{"formula": "amorphous InGaZnO4", "case": "O atom (bonded to 1 In, 1 Ga and 2 Zn; 2.91 Å from the defect) at an O vacancy holding two H (charge 0; as two H on metals; the missing O was bonded to 3 In and 1 Zn; nearest metals In at 1.8 Å, Zn at 2.0 Å, In at 2.2 Å, In at 2.6 Å and Ga at 3.5 Å)", "xc": "r2SCAN meta-GGA", "remark": "not checked against measurements; a learned potential made the glass; includes a lasting rearrangement of the glass; with the core hole its sign may differ", "initial-state O 1s binding-energy shift (relative to its element's mean in the defect-free film) [eV]": -0.06, "initial-state O 1s binding-energy shift (relative to the same atom without the defect) [eV]": -0.08}